{"formula": "H2 on the (110) surface of molybdenum precovered with 6.2 bromine atoms per nm²", "case": "lateral cell area: 1.12 nm²", "xc": "optB88-vdW//rev-vdW-DF2", "remark": "the same calculation in rev-vdW-DF2 missed its lab check on clean surfaces", "adsorption energy E_ads (negative = bound) [eV]": -0.28}
{"formula": "CH3NC(CH3)NCH2_ads on iridium (111)", "xc": "rev-vdW-DF2", "remark": "this method missed its lab check", "adsorption energy E_ads (negative = bound) [eV]": -3.32, "formation energy w.r.t. CH4(g) + NH3(g) + H2(g) [eV]": 2.82}
{"formula": "acetylacetone (enol) adsorbed on a free monolayer of MoS2, with one top S in 16 missing", "case": "coverage 0.72 per nm², intact", "xc": "r2SCAN+rVV10", "remark": "not checked against measurements", "adsorption energy (negative if bound) [eV]": -0.55}
{"formula": "Si2H6/θ-TaN(0001) with a full monolayer of NH on the next-layer N positions", "case": "adsorbed without dissociation, 1.12/nm²", "xc": "rev-vdW-DF2", "remark": "not checked against measurements; an idealized termination", "adsorption energy (negative if bound) [eV]": -0.29}
{"formula": "SiCl3OCH3* on Si-terminated TaSi2(10-12)", "xc": "optB88-vdW//rev-vdW-DF2", "remark": "the same calculation in rev-vdW-DF2 missed its lab check", "adsorption energy E_ads (negative = bound) [eV]": -0.64, "E_f vs. CH4(g), H2O(g), SiH4(g), HCl(g) and H2(g) [eV]": -2.99}
{"formula": "NO on EtCp-precovered Ru(0001) (1.9 EtCp/nm²)", "case": "lateral cell area: 1.59 nm²", "xc": "optB88-vdW//rev-vdW-DF2", "remark": "the same calculation in rev-vdW-DF2 missed its lab check on clean surfaces", "adsorption energy E_ads (negative = bound) [eV]": -2.97}
{"formula": "N2H4 adsorbed on bare α-Al2O3(0001)", "case": "coverage 0.73 per nm², intact", "xc": "HSE06-D3//r2SCAN+rVV10", "adsorption energy (negative if bound) [eV]": -2.02}
{"formula": "HNMe2 adsorbed on bare α-quartz SiO2(0001), closed by siloxane bridges", "case": "adsorbed without dissociation, 0.70/nm²", "xc": "ωB97M-V//r2SCAN+rVV10", "remark": "not checked against measurements", "adsorption energy (negative if bound) [eV]": -0.33}
{"formula": "HF adsorbed on GaN(0001), with three Cl for every four top Ga atoms", "case": "coverage 0.95 per nm², intact", "xc": "r2SCAN+rVV10", "remark": "not checked against measurements; distant slab atoms move, so it may depend on the cell's size; the slab has an unscreened polarization field", "adsorption energy (negative if bound) [eV]": -0.53}
{"formula": "HN(CH3)2* on Si-terminated NiSi2(111)", "xc": "r2SCAN+rVV10//rev-vdW-DF2", "remark": "the same calculation in rev-vdW-DF2 missed its lab check", "adsorption energy E_ads (negative = bound) [eV]": -1.34, "formation energy w.r.t. CH4(g) + NH3(g) + H2(g) [eV]": 0.77}
{"formula": "cyclo[CH(SiCl3)CHCHCHCH] on Si-terminated PtSi(011) (axes b < a < c)", "xc": "optB88-vdW//rev-vdW-DF2", "remark": "the same calculation in rev-vdW-DF2 missed its lab check", "adsorption energy E_ads (negative = bound) [eV]": -2.20, "formation energy referenced to gas-phase HCl, SiH4, CH4 and H2 [eV]": 1.12}
{"formula": "RuCp2 adsorbed on hydroxylated bixbyite Y2O3(111), with 3.1 bridging OH per nm²", "case": "adsorbed without dissociation, 0.52/nm²", "xc": "RPBE-D3//r2SCAN+rVV10", "remark": "not checked against measurements", "adsorption energy (negative if bound) [eV]": -0.89}
{"formula": "(3-dimethylaminopropyl)dimethylindium adsorbed on bare bixbyite In2O3(111)", "case": "coverage 0.56 per nm², intact", "xc": "rev-vdW-DF2//r2SCAN+rVV10", "remark": "not checked against measurements; partly dissociated, with a bond stretched by over 18%; electrons probably enter the slab's conduction band, so it's sensitive to the cell and method; a lower structure may have been missed", "adsorption energy (negative if bound) [eV]": -2.81}
{"formula": "OH on bare CoSi2(111) terminated by a Si-Co-Si trilayer", "case": "adsorbed without dissociation, 0.91/nm²", "xc": "vdW-DF2", "remark": "not checked against measurements", "adsorption energy (negative if bound) [eV]": -3.37}
{"formula": "HfCp(NMe2)3 adsorbed on bare Si(100), with buckled dimers (p(2×2))", "case": "adsorbed without dissociation, 0.85/nm²", "xc": "RPBE-D3//r2SCAN+rVV10", "remark": "the same calculation in r2SCAN+rVV10 missed its lab check; partly dissociated, with a bond stretched by over 18%", "adsorption energy (negative if bound) [eV]": -2.56}
{"formula": "SiF2 adsorbed on the amorphous HfO2 surface carrying 6.7 OH per square nanometre", "case": "adsorbed without dissociation, 0.84/nm²", "xc": "RPBE-D3//r2SCAN+rVV10", "remark": "not checked against measurements; one small patch, and a learned potential made the glass", "adsorption energy (negative if bound) [eV]": -0.96}
{"formula": "EtSH adsorbed on diamond(100)-(2×1), with one H on each dimer atom", "case": "adsorbed without dissociation, 0.99/nm²", "xc": "r2SCAN+rVV10", "remark": "not checked against measurements", "adsorption energy (negative if bound) [eV]": -0.33}
{"formula": "NH3* on Al-terminated RuAl(100)", "xc": "optB88-vdW//rev-vdW-DF2", "remark": "the same calculation in rev-vdW-DF2 missed its lab check", "adsorption energy E_ads (negative = bound) [eV]": -0.92}
{"formula": "ScCl3* on Al/Sc-terminated Al3Sc(111) precovered with 16.4 Al*/nm²", "case": "lateral cell area: 1.16 nm²", "xc": "rev-vdW-DF2", "remark": "this method missed its lab check on clean surfaces; the surface itself rearranges", "adsorption energy E_ads (negative = bound) [eV]": -2.81, "adsorption energy relative to that on the clean surface (positive = destabilized) [eV]": 0.16}
{"formula": "MgCp2 adsorbed on bare Si0.5Ge0.5(100), with buckled dimers (p(2×2))", "case": "adsorbed without dissociation, 0.82/nm²", "xc": "RPBE-D3//r2SCAN+rVV10", "remark": "the same calculation in r2SCAN+rVV10 missed its lab check; partly dissociated, with a bond stretched by over 18%; one random arrangement of the alloy", "adsorption energy (negative if bound) [eV]": -1.57}
{"formula": "SiMe3(NHSiMe3) adsorbed on amorphous Si2N2O with 1.7 NH2, 3.4 OH and 3.4 NH per nm²", "case": "adsorbed without dissociation, 0.85/nm²", "xc": "ωB97M-V//r2SCAN+rVV10", "remark": "not checked against measurements; one small patch, and a learned potential made the glass; the surface is metastable, as it has a lower form", "adsorption energy (negative if bound) [eV]": -0.92}
{"formula": "aniline adsorbed on Ge(100)-(2×1), with one OH and one H on each dimer, and every OH on the same side of the row", "case": "adsorbed without dissociation, 0.78/nm²", "xc": "ωB97M-V//r2SCAN+rVV10", "remark": "not checked against measurements", "adsorption energy (negative if bound) [eV]": -0.79}
{"formula": "Ti(OMe)4 adsorbed on hydroxylated monoclinic ZrO2(-111), with 4.5 bridging OH per nm²", "case": "adsorbed without dissociation, 0.75/nm²", "xc": "HSE06-D3//r2SCAN+rVV10", "remark": "not checked against measurements; counts from the monomer, though the vapour can be largely dimers; a bond of the surface opens", "adsorption energy (negative if bound) [eV]": -3.75}
{"formula": "PH3/NiAl(110) with mixed Al/Ni termination", "xc": "rev-vdW-DF2", "remark": "this method missed its lab check", "adsorption energy E_ads (negative = bound) [eV]": -0.93}